First-principles data

[PBE0-D3(BJ)] gaseous Hf(CF3)(OMe)3: dipole moment = 5.08 D, HOMO energy = -7.83 eV, calculated HOMO-LUMO gap = 7.30 eV, zero-point energy = 360.4 kJ/mol, standard entropy at 298 K = 558 J/(mol K), harmonic wavenumber of the strongest infrared band = 1218 cm-1